DFT-r2SCAN predicts that near-interface nitrogen vacancy in a-Al2O3/a-Si3N4 (site in the amorphous Si3N4 film, 0.2 Å off interface 2, bonds to 2 aluminum and 2 silicon) (remark: one site in one model; a metastable level in HSE06; the same calculation in HSE06 missed its lab check) has a transition level above valence band of amorphous Si3N4 (+1/0) of 1.02 eV. B2GP-PLYP-D3(BJ)//ωB97X-D3(BJ) gives the gas-phase dissociative electron attachment e⁻ + isoprene → CH3C(CH2)CCH2⁻ + H (parent molecule: 2-methyl-1,3-butadiene) (remark: not checked against measurements) a thermochemical threshold energy at 0 K of 3.48 eV. DFT-HSE06 gives a defect pair of magnesium substituting for zinc and a zinc monovacancy in monoclinic ZnGaInO4 (P2/m) (Ga and Zn ordered in rows, charge -1, spin 1/2, about C1 symmetry, nucleus: In with 6 O at 2.09 to 2.24 Å, 4.73 Å from the atom with the most spin) (remark: this charge is never the stable one) a quadrupole coupling eQVzz/h of ¹¹⁵In of -204 MHz, a field-gradient asymmetry η of 0.76, a net spin on the atom (in its Voronoi cell) of 0.000 electrons and a net s spin on the atom (in its PAW sphere) of -0.001 electrons. PBE0-D3(BJ) on r2SCAN+rVV10 geometries predicts that the reaction Mg-O + H2O → Mg-OH + H-O of one molecule with one Mg-O bond in a-MgAl2O4 (at one 2.14 Å bond picked for a low product, with the attacked Mg bonded to 5 O, and the leaving O to 2 Al and 2 Mg at angles of 106°, 116° and 130° to the bond) (remark: a learned potential made the glass) has a theoretical gap of the cell at Γ (before the molecule comes) of 6.06 eV, a theoretical gap of the cell at Γ (with the molecule beside it, before it reacts) of 6.17 eV, a theoretical gap of the cell at Γ (at the transition state) of 6.14 eV and a theoretical gap of the cell at Γ (in the product) of 6.08 eV. PBEsol on HSE06 geometries gives the model's 2 Si atoms bonded to three Si and one H in the Si in a stack of Si3N4-covered Si(001) (remark: atoms' shifts narrowly missed their lab check; one small model of the interface; the frozen core made Si's shifts 12% too large in test molecules) a mean initial-state Si 2p binding-energy shift (relative to the mean line inside the Si) of 0.00 eV, a lowest initial-state Si 2p binding-energy shift (relative to the mean line inside the Si) of -0.11 eV and a highest initial-state Si 2p binding-energy shift (relative to the mean line inside the Si) of 0.11 eV. ωB97M-V//r2SCAN+rVV10 gives the reaction O-SiMe2(NMe2)* + H2O + H2O → O-SiMe2(OH)* + HNMe2 + H2O (co-reactant's ligand exchange; following O-H* + SiMe2(NMe2)2 → O-SiMe2(NMe2)* + HNMe2; the grafted Si is bonded to one O of the surface) on silanol-terminated SiO2(101) in the α-cristobalite structure, αOH = 4.9 OH/nm² (single silanols only) (surface cell area 1.63 nm²) (remark: r2SCAN+rVV10 missed its lab check on barriers) an activation barrier (from the adsorbed state) of 0.71 eV, a transition-state energy (relative to the separated reactants) of -0.02 eV, a reverse barrier (from the adsorbed products) of 1.16 eV and an overall barrier (largest rise from any state to a later one, desorption included) of 0.91 eV. r2SCAN+rVV10 predicts that Sc/Ta co-doped tetragonal HfO2 (P42/nmc) with 12.5% Sc and 12.5% Ta on the cation sites (zero pressure, one Hf24Sc4Ta4O64 SQS) (remark: the tetragonal cell is distorted, and is tetragonal only on average) has an effective coordination number of Sc of 6.1, a mean bond length of Sc of 2.137 Å, an effective coordination number of Hf of 6.6, a mean bond length of Hf of 2.129 Å, an effective coordination number of Ta of 5.7 and a mean bond length of Ta of 1.999 Å. PBEsol on HSE06 geometries gives a gallium-on-nitrogen antisite in wurtzite GaN (charge +3, spin 1/2, about Cs symmetry, nucleus: Ga with 3 N at 1.89 Å, 3.38 Å from the atom with the most spin) (remark: this charge is never the stable one; the isotropic part lacks core polarization) an isotropic ⁶⁹Ga hyperfine coupling a of 54.8 MHz and an axial ⁶⁹Ga hyperfine coupling b (A∥ = a + 2b) of 8.46 MHz. harmonic transition-state theory on r2SCAN+rVV10//rev-vdW-DF2 gives the reaction Al(C2H5)2(Cp)* → Al(C2H5)(Cp)* + C2H5* on Al-terminated γ-TiAl(110) (remark: the same calculation in rev-vdW-DF2 missed its lab check on barriers; no saddle was found on the path; the slab's lower magnetic state isn't used) a log10 of the backward rate constant in s⁻¹ (300 °C, per site at unit coverages) of 10.5 and a log10 of the reaction probability per collision from the gas (300 °C) of 0.0. RPBE//rev-vdW-DF2 gives Rh(CH3)F5/Rh(111) (remark: the same calculation in rev-vdW-DF2 missed its lab check; some starts fell apart, so it may be short-lived) a formation energy (against Rh(s), CH4(g), HF(g) and H2(g)) of 3.97 eV. DFT-r2SCAN gives an H atom (neighbours Zn at 1.68 Å (which has 4 O), Ga at 1.69 Å (4 O); nearest O at 2.56 and 2.56 Å) at interstitial H (charge -1; as H on metal; nearest metals Zn at 1.7 Å, Ga at 1.7 Å, Ga at 3.1 Å, Ga at 3.4 Å and Zn at 3.5 Å) in amorphous indium gallium zinc oxide with an atomic ratio of In:Ga:Zn = 2:2:1 (remark: such values missed their lab check, which had only other elements; a learned potential made the glass; usually not the lowest form at this charge) a quadrupole coupling C_Q of ²H of 0.062 MHz and a field-gradient asymmetry η of 0.53. transition-state theory on rev-vdW-DF2//r2SCAN+rVV10 predicts that the reaction SiH(NMe2)3 → Si(NMe2)3* + H* (SiH(NMe2)3 = tris(dimethylamino)silane) at a full inhibitor layer of (dimethylamino)trimethylsilane (bound by SiMe3(NMe2) → SiC5H14N* + ½ H2; 1.9 per nm²) on bare Ru(0001) slab (at a gas pressure of 10 Pa, in a 1.57 nm² simulation cell) (remark: not checked against measurements; from a constrained structure, not a true saddle; the inhibitors move aside, over an unknown barrier; the top may be a constrained point on the way into the layer; with estimated vibrations) has a log10 of the net rate per site in s⁻¹, ignoring competing reactions (150 °C) of -7.4, a log10 of the net rate per site in s⁻¹, ignoring competing reactions (250 °C) of -6.4 and a log10 of the net rate per site in s⁻¹, ignoring competing reactions (350 °C) of -5.7. DD-PBE0 on HSE06 geometries predicts that nitrogen substituting for oxygen in beta-Ga2O3 (C2/m) (charge +2, spin 1/2, on the O site with 3 Ga at a mean 1.91 Å, about C1 symmetry, nucleus: Ga with 4 O at 1.79 to 1.96 Å, 2.8 Å from the atom with the most spin) has a quadrupole coupling eQVzz/h of ⁶⁹Ga of 46.2 MHz and a net spin on the atom (in its Voronoi cell) of 0.000 electrons. DFT-r2SCAN gives an O atom (bonded to 3 In; 3.41 Å from the defect) at an O vacancy (charge +2; the missing O was bonded to 4 In; nearest metals In at 2.1 Å, In at 2.4 Å, In at 2.6 Å, In at 2.6 Å and Zn at 3.4 Å) in amorphous indium gallium zinc oxide with an atomic ratio of In:Ga:Zn = 10:1:1 (remark: not checked against measurements; a learned potential made the glass; without the cell's charged background, about 0.2 eV higher per unit of positive charge; with the core hole its sign may differ) an initial-state O 1s binding-energy shift (relative to its element's mean in the defect-free film) of 0.17 eV and an initial-state O 1s binding-energy shift (relative to the same atom without the defect) of 0.16 eV. rev-vdW-DF2 gives the surface reaction CHNH2_ads → NH2_ads + CH_ads on tetragonal WSi2(112), Si termination (remark: this method missed its lab check; the surface itself rearranges) an activation barrier from the adsorbed reactant of 0.63 eV. LC-ωPBE-D3(BJ)/SMD//B3LYP-D4 with no outer waters and a literature proton hydration energy predicts that the aqueous half-reaction [IrCl4(H2O)2] + e⁻ ⇌ [IrCl4(H2O)2]⁻ (remark: the same calculation in ωB97M-V/SMD missed its lab check; the method's mean absolute error on like measurements is 0.44 V) has a standard reduction potential vs SHE of 1.48 V. optB88-vdW//rev-vdW-DF2 gives AlB2-type ZrB2 (remark: not checked against measurements) a harmonic enthalpy of formation at 298 K of -1.015 eV/atom. TASK on r2SCAN geometries gives P63mc 4H-SiC with 2.78% N occupancy of the C sublattice (1.3×10²¹ cm⁻³) (ordered array of neutral impurities on hexagonal (h) sites, 4 nearest-neighbor Si, pure host's r2SCAN lattice, local symmetry 3m, spin-orbit coupling neglected) (remark: not checked against measurements; another form is close in energy, and other methods may prefer it) a band velocity relative to the undoped band's (corrected for the array's band folding, at the Fermi surface) of 0.96, a spectral weight kept by the unfolded band (at the Fermi surface) of 94 %, a share of the band on N (at the Fermi surface) of 2.3 % and a share of the band on the replaced atom before doping (at the Fermi surface) of 0.7 %. optB86b-vdW predicts that a vertical heterostructure of one PtSe2 monolayer on one polar α-In2Se3-type Ga2Se3 monolayer (1×1 on 1×1 supercell, polar layer strained to match, polarization pointing away from PtSe2, which sits on the sixfold-coordinated side) (remark: not checked against measurements) has a valence band edge of PtSe2 relative to the vacuum below the polar layer of -4.425 eV, a conduction band offset (PtSe2's edge minus the polar layer's) of 0.558 eV and a conduction band edge of PtSe2 relative to the vacuum below the polar layer of -3.251 eV. rev-vdW-DF2 gives the dissociation of adsorbed CH3CH2OH into adsorbed CH3CHOH and H on Br-precovered Mo(110) (5.3 Br atoms per nm²) (1.12 nm² surface supercell) (remark: this method missed its lab check on clean surfaces' barriers; the barrier may be too high, as the path starts above the reactants' lowest state; the layer rearranges into a higher form than its reference, and a lower one may exist) an energy of the transition state less that on the clean surface, both relative to the gas of 0.41 eV. HSE06-D3(BJ)//r2SCAN+rVV10 predicts that the reaction SiH3Cl(g) → SiH2Cl* + H* (dissociative adsorption) at the two atoms of one dimer (bare Ge and bare Ge) on clean Ge(001)-(2×1) (surface cell area 2.56 nm²) (remark: not checked against measurements) has an adsorption energy before reaction (negative if bound) of -0.46 eV and a reaction energy (from the separated reactants to the product) of -1.73 eV. DFT-r2SCAN gives Heusler InPd2Lu (r2SCAN lattice parameters and atomic positions) a product ρλ of resistivity and mean free path (constant mean free path) of 10.1 ×10⁻¹⁶ Ω m². r2SCAN ΔSCF on r2SCAN+rVV10 geometries predicts that a C atom (in C2H4O2; bonded to 3 H and C) of reacted acetic acid (inserted into a surface Si-Si bond) on Si(100)-(2×1), with one H on each dimer atom (coverage 0.85 per nm²) (remark: other products may be lower) has a core-level C 1s binding energy (from the vacuum level of the adsorbate-free surface, calibrated to one measured line) of 289.70 eV. r2SCAN with spin–orbit coupling + Boltzmann transport with a constant mean free path predicts that hexagonal Sn3Zr5N (P6_3/mcm) (r2SCAN lattice parameters and atomic positions) (remark: not checked against measurements) has a transverse orbital magnetoresistance Δρ/ρ (averaged over three axes, with field times mean free path at 100 T nm) of 4.3 %, a transverse orbital magnetoresistance Δρ/ρ (averaged over three axes, with field times mean free path at 1000 T nm) of 110 %, a longitudinal orbital magnetoresistance Δρ/ρ (averaged over three axes, with field times mean free path at 100 T nm) of 1.6 % and a longitudinal orbital magnetoresistance Δρ/ρ (averaged over three axes, with field times mean free path at 1000 T nm) of 22 %.